First-principles data

According to r2SCAN+rVV10, 5-atom Pd cluster on the Ti(0001) surface (most stable cluster geometry obtained, surface reaction not included) (remark: this method missed its lab check; a larger cell may hold a lower, longer shape; the slab's magnetism may be an artefact) has an energy gain per atom on clustering of isolated adatoms (positive if clustering is favorable) of 0.26 eV, a ΔE for detaching one adatom to infinite separation on the surface of 0.37 eV, an average binding energy per atom of the supported cluster, free-atom reference (positive = bound) of 5.24 eV and a reaction energy for dissociation into adsorbed fragments of 3 and 2 atoms of 0.49 eV.
At the DFT-r2SCAN level, an O atom (bonded to 1 Ga and 3 Zn; 3.19 Å from the defect) at interstitial H (charge -1; as H on metal; nearest metals Zn at 1.8 Å, In at 2.0 Å, Zn at 2.6 Å, Ga at 2.8 Å and Ga at 2.9 Å) in amorphous phase of In-Ga-Zn-O with 1:3:2 cation stoichiometry (remark: not checked against measurements; a learned potential made the glass; usually not the lowest form at this charge; without the cell's charged background, about 0.2 eV higher per unit of positive charge; with the core hole its sign may differ) shows an initial-state ΔBE(O 1s) vs. the O mean in the defect-free film of 0.33 eV and a ΔEB(O 1s, initial state) with respect to the same site in the defect-free cell of -0.24 eV.
At the HSE06 on r2SCAN geometries level, an In atom (bonded to 6 O; 3.75 Å from the defect) at an O vacancy (charge +2; the missing O was bonded to 3 In and 1 Zn; nearest metals In at 2.2 Å, In at 2.4 Å, In at 2.4 Å, Zn at 2.9 Å and Ga at 3.5 Å) in amorphous phase of In-Ga-Zn-O with 2:1:1 cation stoichiometry (remark: such values missed their lab check, which had only other elements; a learned potential made the glass; includes a lasting rearrangement of the glass) shows a quadrupole coupling constant C_Q of ¹¹⁵In of 86 MHz.
According to r2SCAN on r2SCAN+rVV10 geometries, a surface Zr atom (bonded to 6 O, and to N of the adsorbate; 1.6 Å below the adsorbate-free surface's top heavy atom) beside intact adsorbed imidazole on hydroxylated monoclinic ZrO2(-111), with 4.5 bridging OH per nm² (coverage 0.75 per nm²) has a ground-state Bader charge of Zr of 2.65 e and a Bader charge on core-ionised Zr, counting the hole's positive charge of 2.72 e.